Simulation summary

Q: What does r2SCAN+rVV10 give for the reaction NH2* + butanal → N=C4H8* + H2O on amorphous Si₃N₄ with surface densities of 4.3 NH₂ and 4.3 NH per nm² (surface cell area 1.16 nm²) (remark: its edge-sharing tetrahedra may be unusually reactive; one patch of a glass that a learned potential made; the slab has a lower form)?
A: The r(C–N) for the bond formed, product structure is 1.27 angstrom and the r(H–N) for the bond formed, product structure is 1.01 angstrom.

Q: What does r2SCAN+rVV10 give for the reaction butanal → C4H8O* (in which its C bonds to the surface's N) on bare TiN(100) (1.16 nm² cell)?
A: The r(C–N) for the bond formed, product structure is 1.50 angstrom.